DFT results

Task: estimate the HSE06 on r²SCAN geometries result for an O atom (bonded to 2 In and 2 Zn; 3.42 Å from the defect) at an O vacancy holding one H (charge -1; as H on metal; the missing O was bonded to 2 In and 2 Zn; nearest metals Zn at 1.9 Å, In at 2.1 Å, In at 2.3 Å, Zn at 2.7 Å and Zn at 3.2 Å) in a-In-Zn-O (cation ratio In:Zn = 1:2) (remark: such values missed their lab check; a learned potential made the glass; it may ionize in a larger cell; metals trap two of the electrons, and in HSE06 such forms are almost never as stable as charge +1).
Answer: ¹⁷O quadrupole coupling constant (C_Q) 2.56 MHz

Q: What does HSE06 on r²SCAN geometries give for an O atom (bonded to 3 In; 3.32 Å from the defect) at an O vacancy (charge 0; the missing O was bonded to 1 In and 2 Ga; nearest metals In at 1.5 Å, Ga at 1.9 Å, In at 3.2 Å, Ga at 3.2 Å and Ga at 3.4 Å) in amorphous In-Ga oxide (In:Ga = 2:1) (remark: such values missed their lab check; a learned potential made the glass; includes a lasting rearrangement of the glass)?
A: The ¹⁷O quadrupole coupling constant (C_Q) is 5.55 MHz.

Q: What does LAK on r²SCAN geometries give for an O atom (bonded to 2 Ga and 1 Zn; 2.66 Å from the defect) at interstitial H (charge -1; as H on metal; nearest metals Zn at 1.6 Å, Ga at 1.8 Å, Ga at 2.9 Å, Zn at 3.1 Å and Zn at 3.2 Å) in amorphous Ga-Zn oxide (Ga:Zn = 2:1) (remark: such values missed their lab check; a learned potential made the glass; usually not the lowest form at this charge)?
A: The ¹⁷O quadrupole coupling constant (C_Q) is 4.77 MHz.

Task: estimate the r²SCAN result for an O atom (bonded to 2 In and 2 Ga at 1.87 to 2.40 Å) in amorphous phase of In-Ga-Zn-O with 5:1:6 cation stoichiometry (defect-free, quenched sample 6) (remark: such values missed their lab check; a learned potential made the glass).
Answer: ¹⁷O quadrupole coupling constant (C_Q) 3.03 MHz and EFG asymmetry parameter η 0.21

Task: estimate the r²SCAN result for an O atom (bonded to 2 In and 2 Zn at 1.95 to 2.14 Å) in a-In-Zn-O (cation ratio In:Zn = 1:1) (defect-free, quenched sample 6) (remark: such values missed their lab check; a learned potential made the glass).
Answer: ¹⁷O quadrupole coupling constant (C_Q) 1.64 MHz and EFG asymmetry parameter η 0.75

Task: estimate the LAK on r²SCAN geometries result for an O atom (bonded to 3 In and 1 Ga; 3.16 Å from the defect) at an O vacancy with one H 3.2 Å away (charge -1; as H on metal; the missing O was bonded to 4 In; the metals nearest to the vacant site are In at 1.8 Å, In at 1.8 Å, In at 2.4 Å, In at 3.8 Å and In at 3.8 Å) in a-In-Ga-O (cation ratio In:Ga = 3:1) (remark: such values missed their lab check; a learned potential made the glass; metals trap two of the electrons, and in HSE06 such forms are almost never as stable as charge +1).
Answer: ¹⁷O quadrupole coupling constant (C_Q) 2.12 MHz

Task: estimate the HSE06 on r²SCAN geometries result for an O atom (bonded to 2 In and 1 Zn at 1.92 to 2.10 Å) in amorphous phase of In-Ga-Zn-O with 2:1:2 cation stoichiometry (defect-free, quenched sample 5) (remark: such values missed their lab check; a learned potential made the glass).
Answer: ¹⁷O quadrupole coupling constant (C_Q) 5.54 MHz

Task: estimate the r²SCAN result for an O atom (bonded to 3 In and 1 Zn; 3.35 Å from the defect) at an O vacancy (charge 0; the missing O was bonded to 3 In; nearest metals In at 1.7 Å, In at 2.1 Å, In at 3.4 Å, In at 3.6 Å and In at 3.8 Å) in a-In-Zn-O (cation ratio In:Zn = 2:1) (remark: such values missed their lab check; a learned potential made the glass; it may ionize in a larger cell).
Answer: ¹⁷O quadrupole coupling constant (C_Q) -1.98 MHz and EFG asymmetry parameter η 0.84

Q: What does r²SCAN give for an O atom (bonded to 2 Ga and 1 Zn; 3.69 Å from the defect) at interstitial H (charge +1; as a hydroxyl; nearest metals Ga at 2.5 Å, In at 2.7 Å, Zn at 2.8 Å, Ga at 3.1 Å and In at 3.1 Å) in amorphous phase of In-Ga-Zn-O with 3:2:1 cation stoichiometry (remark: such values missed their lab check; a learned potential made the glass; includes a lasting rearrangement of the glass)?
A: The ¹⁷O quadrupole coupling constant (C_Q) is 4.57 MHz and the EFG asymmetry parameter η is 0.30.

Task: estimate the HSE06 on r²SCAN geometries result for an O atom (bonded to 2 In and 1 Ga at 1.86 to 2.11 Å) in amorphous phase of In-Ga-Zn-O with 1:1:2 cation stoichiometry (defect-free, quenched sample 7) (remark: such values missed their lab check; a learned potential made the glass).
Answer: ¹⁷O quadrupole coupling constant (C_Q) 4.77 MHz

Q: What does LAK on r²SCAN geometries give for an O atom (bonded to 1 In and 2 Zn; to 2 In and 2 Zn without the defect; 2.84 Å from the defect) at an O vacancy with one H 2.2 Å away (charge -1; as H on metal; the missing O was bonded to 1 In and 2 Ga; the metals nearest to the vacant site are Ga at 1.0 Å, Ga at 1.8 Å, In at 2.7 Å, In at 3.0 Å and Zn at 3.4 Å) in amorphous phase of In-Ga-Zn-O with 2:1:1 cation stoichiometry (remark: such values missed their lab check; a learned potential made the glass; metals trap two of the electrons, and in HSE06 such forms are almost never as stable as charge +1)?
A: The ¹⁷O quadrupole coupling constant (C_Q) is 4.08 MHz.

Task: estimate the LAK on r²SCAN geometries result for an O atom (bonded to 2 In and 1 Zn; 3.86 Å from the defect) at an O vacancy (charge 0; the missing O was bonded to 3 In and 1 Zn; nearest metals In at 2.0 Å, In at 2.2 Å, In at 2.5 Å, Zn at 3.3 Å and In at 3.5 Å) in amorphous In-Zn oxide (In:Zn = 5:1) (remark: such values missed their lab check; a learned potential made the glass; it may ionize in a larger cell).
Answer: ¹⁷O quadrupole coupling constant (C_Q) 3.50 MHz